Calculated properties

[DFT (r2SCAN)] Nd₃AgSiS₇ (#173), evaluated at temperature T = 300 K: frequency below which heat is carried (50%) = 44 cm-1, frequency below which heat is carried (90%) = 97 cm-1
[DFT (r2SCAN)] Ba₂AlRuO₆ (#225), evaluated at temperature T = 600 K: frequency below which heat is carried (50%) = 69 cm-1, frequency below which heat is carried (90%) = 276 cm-1
[DFT (r2SCAN)] olivine-type Mg₂GeS₄ (remark: without LO-TO splitting): highest zone-center phonon = 430 cm⁻¹
[r2SCAN with spin–orbit coupling] AgTaF₆ (#163), holes (remark: The holes are so heavy that they may hop rather than move in bands, which the calculation assumes): Seebeck coefficient at 600 K (doping 1e+18 per cm³) = 855 μV/K, Seebeck coefficient at 600 K (doping 1e+19 per cm³) = 656 μV/K, Seebeck coefficient at 600 K (doping 1e+20 per cm³) = 458 μV/K, Seebeck coefficient at 600 K (doping 1e+21 per cm³) = 258 μV/K
[r2SCAN with spin–orbit coupling] AgIn₅S₈ (#216), holes (remark: The undoped crystal's own electrons and holes change the coefficient by 10 μV/K or more up to 10¹⁹ per cm³ at 600 K and up to 10²⁰ at 900 K, and the second set's often at heavier doping and lower temperature too. Those values, of which some even have their sign reversed, hang on the gap, and on giving electrons and holes the same relaxation time. r2SCAN usually makes a gap too narrow. HSE06 gives these bands a gap of 0.95 eV): Seebeck coefficient at 900 K (doping 1e+18 per cm³) = -169 μV/K, Seebeck coefficient at 900 K (doping 1e+19 per cm³) = -114 μV/K, Seebeck coefficient at 900 K (doping 1e+20 per cm³) = 340 μV/K, Seebeck coefficient at 900 K (doping 1e+21 per cm³) = 219 μV/K
[r2SCAN+rVV10] Al₂BiSb (#122): rms displacement along one axis at 298 K (Al) = 0.113 Å, rms displacement along one axis at 298 K (Bi) = 0.107 Å, rms displacement along one axis at 298 K (Sb) = 0.103 Å
[DFT (r2SCAN)] chalcopyrite MgSiP₂ (remark: signs depend on the cell's orientation): piezoelectric stress coefficient (e14) = 0.14 C/m², piezoelectric stress coefficient (e36) = 0.31 C/m²
[DFT (r2SCAN)] RhPSe (#198), evaluated at temperature T = 600 K: median free path (heat carriers) = 68 nm, median speed (heat carriers) = 3.4 km/s, median lifetime (heat carriers) = 17 ps
[r2SCAN and r2SCAN+rVV10] cubic K2TeCl6 (Fm-3m) (remark: has imaginary modes): electronic permittivity = 3.33, refractive index = 1.82, birefringence = 0.000, reflectance below the gap = 0.085, electronic polarisability = 26.4 Å³ per formula unit, highest polar longitudinal frequency = 311 cm-1
[hybrid DFT (HSE06)] InMoO4 (P-3m1): electronic permittivity = 3.32, refractive index = 1.82, birefringence = 0.093, reflectance below the gap = 0.085, electronic polarisability = 11.3 Å³ per formula unit
[DFT (r2SCAN)] Ni₂Zn₃Ge (#227): resistivity rise at 300 K = 0.36 % per K, resistivity at 77 K = 2.9 μΩ cm, resistivity of 8nm wire along best of three axes at 300 K = 31 μΩ cm, current weighted mean free path at 300 K = 8.0 nm, Drude lifetime at 300 K = 12 fs, electronic thermal conductivity by Wiedemann Franz at 300 K = 43 W/(m K)
[HSE06 with spin–orbit coupling] B2 ScIr (#221), holes: Seebeck coefficient at 600 K (doping 1e+18 per cm³) = 27 μV/K, Seebeck coefficient at 600 K (doping 1e+19 per cm³) = 28 μV/K, Seebeck coefficient at 600 K (doping 1e+20 per cm³) = 31 μV/K, Seebeck coefficient at 600 K (doping 1e+21 per cm³) = 46 μV/K
[r2SCAN and r2SCAN+rVV10] Zn₂SnSe₄ (#82) (remark: signs depend on the cell's orientation): electrons' part of the Pockels coefficient (r41) = 3.89 pm/V, electrons' part of the Pockels coefficient (r63) = 3.92 pm/V, electrons' part of the Pockels coefficient (r51) = 0.66 pm/V, electrons' part of the Pockels coefficient (r13) = 0.67 pm/V
[DFT (r2SCAN)] SrAg₂GeSe₂S₂ (#5): electronic permittivity = 6.63, ionic permittivity = 7.43, refractive index = 2.57, birefringence = 0.276, reflectance below the gap = 0.194, electronic polarisability = 30.1 Å³ per formula unit
[DFT (r2SCAN)] Sr2TcO4 (I4/mmm): mean phonon frequency (Sr) = 134 cm-1, mean phonon frequency (Tc) = 264 cm-1, mean phonon frequency (O) = 389 cm-1
[HSE06 with spin–orbit coupling] BaTa₂O₆ (#55), holes: highest power factor over relaxation time (300 K) = 14 ×10¹⁰ W/(m K² s), highest power factor over relaxation time (600 K) = 31 ×10¹⁰ W/(m K² s), highest power factor over relaxation time (900 K) = 43 ×10¹⁰ W/(m K² s)